DFT results

Q: What does r²SCAN give for Rh3TaSc2 (Cmmm, no. 65)?
A: The principal EFG component Vzz at the Sc site is 1.56 ×10²¹ V/m², the quadrupole asymmetry parameter for scandium is 0.60, the magnitude of the Sc quadrupole coupling constant is 8.31 MHz, the highest NQR transition frequency for Sc is 1.71 MHz, the principal EFG component Vzz at the Ta site is 5.86 ×10²¹ V/m² and the quadrupole asymmetry parameter for tantalum is 0.24.